Zn4Te3O [P-43m] by DFT (PBEsol) => formation energy -0.48 eV per atom
Zr6CuSi2 [P-62m] by HSE06 hybrid DFT => formation energy -0.51 eV per atom
HfTaN [Cmmm] by r2SCAN+SOC => formation energy -1.11 eV per atom
KScS2 [P-3m1] by rMS-RPBEl => formation energy -1.72 eV per atom
TaTiN2 [Cmc21] by AM05 => formation energy -1.63 eV per atom
hexagonal zirconium(II) oxide [P-62m] by DFT (PBEsol) => formation energy -2.79 eV per atom
Be4ZnS5 [R3m] by DFT (PBEsol) => formation energy -1.02 eV per atom
Hg3Zn2S5 [R3m] by r2SCAN meta-GGA => formation energy -0.50 eV per atom
SbAl3As4 [P3m1] by SOGGA => formation energy -0.10 eV per atom
Au2AgNiIn2 [P-4m2] by DFT (PBEsol) => formation energy 0.04 eV per atom
ZnMnP [P4/nmm] by HSE06 hybrid DFT (remark: doubtful: it relaxed to a cell whose proportions differ from the given one's by over 8%) => formation energy -0.24 eV per atom
CuAu-ordered copper indium ditelluride [P-4m2] by r2SCAN meta-GGA => formation energy -0.36 eV per atom [experimental value: CuInTe2 (I-42d): formation enthalpy = -107.1 kJ/mol]
BaPb3Te4 [Cmmm] by PET-OMAD-S (machine-learned potential) => formation energy -0.69 eV per atom
IrCuAl2 [Cmme] by PET-OMat-S (machine-learned potential) => formation energy -0.66 eV per atom
V5TaIr2 [P-4m2] by r2SCAN meta-GGA => formation energy -0.53 eV per atom
ScAgTe2 [R3m] by SevenNet-0 (machine-learned potential) => formation energy -0.84 eV per atom